silicon-rich hydrogenated amorphous silicon nitride (SiN:H) with 13% H (modelled as Si52N56H16), reaction Si-H + HBr → Si-Br + H2 of one molecule with one Si-H bond, at one 1.49 Å bond picked as typical, with the attacked Si bonded to 2 H and 2 N, and the leaving H to 1 Si
functional: r²SCAN+rVV10
remark: not checked against measurements; the glass is a bond-switching model
reactant complex energy with respect to the isolated molecule and the empty glass: 1.05 eV

a-GeSe, reaction Ge-Ge + H2S → Ge-SH + H-Ge of one molecule with one Ge-Ge bond, single site chosen for a low-energy TS: bond length 2.6 Å, Ge under attack bound to 2 Se and 1 Ge, departing Ge bound to 2 Se and 2 Ge with angles of 103°, 110° and 127° to that bond
functional: PBE0-D3(BJ) on r²SCAN+rVV10 geometries
remark: not checked against measurements; a learned potential made the glass; includes a lasting rearrangement of the glass
reactant complex energy with respect to the isolated molecule and the empty glass: 0.27 eV